Within r2SCAN, O32PdZr15 (P1, No. 1) is found to have a G of 49 GPa and a tensile modulus of 132 GPa. Within G0W0 with spin-orbit coupling, Tl2SnSeS2 (C2/m) is found to have a calculated bandgap of 1.73 eV. AsTiZr (I4/mmm, No. 139) was studied in r2SCAN, where its E_form equals -1.10 eV per atom. BrGeI2 (C2/m, No. 12) was studied in G0W0 with spin-orbit coupling, where its calculated bandgap equals 3.64 eV.